At the vdW-DF2 level, Na_{Mg} in huanzalaite (magnesium wolframate) (1-in-4 replacement) shows a net spin magnetization integrated over the cell of 1 μ_B and a largest local spin magnetic moment μ_spin of 0.305 μ_B.
At the mBEEF level, the (110) surface of WMn2Ga (Fm-3m) (4.1 Å film) (remark: doubtful: it includes the strain energy of another functional's geometry) shows a surface energy σ of 1.75 J/m².
According to HISS, an Al1 In1 Se2(010) slab (Cc) (4.3 Å thick) has an electron affinity of 3.21 eV.
At the r2SCAN level, the (10-11) surface of Ti2Cr2C3 (R-3m) (5.1 Å film) shows a net magnetic moment μ of 0.30 Bohr magnetons per atom.
At the PBEsol level, B1 Ru3 Ta1 (Pm-3m) shows an average DOS within approximately ±0.4 eV of the Fermi level of 0.306 states/eV per atom.
According to HSE06, Co5 Fe2 Ge1 (Pbam) has a net magnetic moment μ of 1.85 Bohr magnetons per atom.
According to r2SCAN, Pd_{Ni} (site 2 of 2) in Co7 Cu1 Ni2 (P3m1) (25% Pd doping) has a cell parameter a of 2.496 Å, a length of lattice vector c of 20.39 Å, an average distance from the impurity site to the 12 nearest atoms of 2.583 Å and a volumetric strain based on volume per atom of 2.597 %.
At the PBEsol level, Be1 Ge1 Mg1 P4 Pb1 (I-4) shows a c33 of 99.13 GPa, a c44 of 48.42 GPa, a highest zone-center phonon frequency of the computed cell of 569.2 cm-1, a mixing enthalpy with respect to I-4 MgBePb₂P₄ and I-4 MgBeGe₂P₄ of -13.78 meV/atom, a Poisson's ratio from the Hill-averaged bulk and shear moduli of 0.277 and a v_L (polycrystal) of 5.242 km/s.